Computed values

second transition state in the aqueous cleavage of the Si-Si bond of SiF-Si under the dimer of a nine-atom cage cut from Si(100) and capped with H (a cluster model of silicon) by HF, 3 further explicit waters, etchant at 1 mol/L, associative path; at this point: Si-Si breaks and H transfer
functional: B3LYP-D4/C-PCM
Si(central)–Si(leaving) bond length: 3.530 angstrom
imaginary-mode frequency νi (magnitude): 52 cm⁻¹

O₂ adsorbed on the silicon-terminated (112) face of tetragonal MoSi₂ already covered with 7.3 oxygen atoms per square nanometer, 1.24 nm² of surface per periodic cell
functional: rev-vdW-DF2
remark: the surface itself rearranges; the layer rearranges into a lower form than its reference; an adsorbed state may be short-lived; it may split as it lands; the layer has a lower arrangement that the search missed; may include a further rebuilding of the surface
minimum bond length from adsorbed-species oxygen to surface silicon: 1.71 angstrom
d(O–O) in the adsorbate: 1.48 angstrom

otherwise clean Si(001)-2×1, reaction Br* + H* → HBr(g) (recombinative desorption) at the two atoms of one dimer (Ge-Br and Ge-H), 2.36 nm² cell
functional: r2SCAN+rVV10
remark: not checked against measurements
reaction energy with products at infinite separation: 2.16 eV
ΔE_rxn (adsorbed products, before desorption): 1.73 eV
ΔE_des of the gaseous product: 0.43 eV

TiCuSi [Pnma], r²SCAN geometry, b < a < c setting
functional: HSE06 + Boltzmann transport with a constant mean free path
remark: not checked against measurements
transverse orbital magnetoresistance Δρ/ρ at Bλ = 100 T nm (averaged over three axes): 1.6 %
transverse orbital magnetoresistance Δρ/ρ at Bλ = 1000 T nm (averaged over three axes): 47 %
orbital Δρ∥/ρ0 averaged over three axes at Bℓ = 100 T·nm: 1.1 %
orbital Δρ∥/ρ0 averaged over three axes at Bℓ = 1000 T·nm: 29 %

clean C54-TiSi₂(001), reaction Ru(tmm)(CO)3 → Ru(tmm)(CO)2* + CO* (Ru(tmm)(CO)3 = tricarbonyl(trimethylenemethane)ruthenium) at a full inhibitor layer of (dimethylamino)trimethylsilane (bound by SiMe3(NMe2) → SiC3H9* + C2H6N*; 1.3 per nm²), 1.57 nm² supercell, gas pressure 10 Pa
functional: transition-state theory on r2SCAN+rVV10
remark: not checked against measurements; from a constrained structure, not a true saddle; the inhibitors move aside, over an unknown barrier; the slab has a lower form; with estimated vibrations
log10(k_rev/s⁻¹) at 250 °C: 11.3
log10 of the forward rate per site in s⁻¹ at 250 °C, ignoring the reverse reaction: 4.2

In-Ga-Zn oxide (amorphous, 3:1:2 metal atomic ratio), Ga atom (neighbours O at 1.87, 1.89, 1.91, 1.97 and 2.07 Å; nearest metal Ga at 2.95 Å), quenched, defect-free, sample ID 4
functional: HSE06 ΔSCF on r2SCAN geometries
remark: not checked against measurements; a learned potential made the glass
Ga 2p binding energy relative to the average for gallium in the defect-free film: -0.30 eV

AlMe2Cl adsorbed on bare α-Al2O3(0001), adsorbed as the whole molecule, 0.73 per square nanometre
functional: RPBE-D3//r2SCAN+rVV10
remark: not checked against measurements; counts from the monomer, though the vapour can be largely dimers
adsorption energy, defined as E(adsorbate/surface) − E(surface) − E(free adsorbate): -3.88 eV

C49 ZrSi₂(001)/C49 ZrSi₂(001) interface with 7.3 × 10¹⁴ O atoms/cm², stacking from bottom to top, close-packed rows parallel
functional: DFT-r2SCAN
remark: an idealized interface; a lower structure may exist
average net charge of the interlayer's oxygen atoms from Bader partitioning: -1.53 e
shortest O-Si contact: 1.68 angstrom
shortest O-Zr contact: 2.02 angstrom